First-principles data

Fm-3m Ag(111) on Pnma NiSi(111) | r2SCAN+rVV10 | work per unit area to separate the interface into two free surfaces 2.40 J/m2 | d_min (film–substrate) 2.45 angstrom | contact potential across the interface 0.0903 eV
Cu (111) on MnO (100) | r2SCAN+rVV10 (remark: this method failed a lab check: work of separation) | work per unit area to separate the interface into two free surfaces 1.42 J/m2
Ar (110) on SrF2 (110), fit 3 | r2SCAN+rVV10 | work per unit area to separate the interface into two free surfaces 0.0744 J/m2 | d_min (film–substrate) 3.47 angstrom | interfacial dipole -0.0919 eV
AgCu2PS4 (110)/RbTbS2 (10-11) stack | r2SCAN+rVV10 with HSE06 band edges (remark: 4f levels left out) | E_v(AgCu2PS4) - E_v(RbTbS2) 0.255 eV | E_c(AgCu2PS4) - E_c(RbTbS2) -0.377 eV
Ni2Si (001) on PdAs2 (100), fit 2 | r2SCAN+rVV10 | work per unit area to separate the interface into two free surfaces 2.35 J/m2 | d_min (film–substrate) 2.24 angstrom | contact potential across the interface -0.603 eV
Fddd TiGe2(111) on C2/c GdNbO4(110), fit 2 | r2SCAN+rVV10 | d_min (film–substrate) 1.92 angstrom | interfacial dipole 1.44 eV
Hf (0001) on SrWO4 (001), fit 2 | r2SCAN+rVV10 (remark: this method failed a lab check: work of separation) | work per unit area to separate the interface into two free surfaces 2.64 J/m2
1L-SnSe2/1L-HgI2 | r2SCAN+rVV10 with HSE06 band edges (remark: this method failed a lab check: barrier for holes) | E_v(HgI2) - E_v(SnSe2) 0.0313 eV
LaMg3 (110) on CaF2 (110) | r2SCAN+rVV10 | d_min (film–substrate) 2.49 angstrom | interfacial dipole 1.80 eV
Pm-3m MgPd(100) on P4/nmm Ba2OTe(001), fit 2 | r2SCAN+rVV10 with HSE06 band edges (remark: this method failed a lab check: a barrier's change between two metals on one substrate) | electron Schottky barrier 0.280 eV | hole Schottky barrier 2.14 eV
1L-PtTeSe/1L-MoSeS | r2SCAN+rVV10 with HSE06 band edges (remark: this method failed a lab check: barrier for holes) | E_v(MoSeS) - E_v(PtTeSe) -0.624 eV
cubic ZnS (110) with a NbSb2 (20-1) overlayer | r2SCAN+rVV10 with HSE06 band edges (remark: this method failed a lab check: a barrier's change between two metals on one substrate) | electron Schottky barrier 1.75 eV | hole Schottky barrier 1.65 eV